Calculated properties

We ran WC on Mg at the Ag position (Mg_Ag) in LaAgCdP₂ in P3m1, trigonal (1 in 9) (remark: doubtful: it includes the strain energy of another functional's geometry) and found that its substitutional energy is -0.60 eV.